DFT results

the lanthanum copper phosphide La₂Cu₆P₅ in I4/mmm, no. 139 was studied in r²SCAN, where its B0 equals 106 GPa.

Cu₃AsS₄ in Pmn2₁, no. 31 was studied in r²SCAN, where its B0 equals 82 GPa.